Simulation summary

Compound & Symmetry & Theory & Remark & Result \\
\hline
CrAgTe$_{4}$ & No. 10 & PBEsol+DMFT & not the ground state & largest long-lived d-shell local moment in the paramagnetic state 3.411 μ_B; maximum instantaneous local moment of a d shell 3.623 μ_B \\
NbW & No. 67 & PBEsol+DMFT & - & largest long-lived d-shell local moment in the paramagnetic state 0.051 μ_B; maximum instantaneous local moment of a d shell 1.724 μ_B; mass enhancement m*/m 1.056 \\
RhGaS & No. 31 & PBEsol+DMFT & - & largest long-lived d-shell local moment in the paramagnetic state 0.000 μ_B; maximum instantaneous local moment of a d shell 1.217 μ_B \\
TaNi$_{5}$ & No. 65 & PBEsol+DMFT & - & largest long-lived d-shell local moment in the paramagnetic state 0.102 μ_B; maximum instantaneous local moment of a d shell 1.030 μ_B; mass enhancement m*/m 1.419 \\